Calculated properties

[DFT-PBEsol] YBiCu2O4 (P-6m2), (2+2) SL: optical absorption threshold at 10 per micron = 2.313 eV, spectral reflectance at 589 nm = 25.25 %, 589 nm refractive index = 2.984, optical constant k at λ = 589 nm = 0.309, 193 nm refractive index = 1.536, optical constant k at λ = 193 nm = 1.262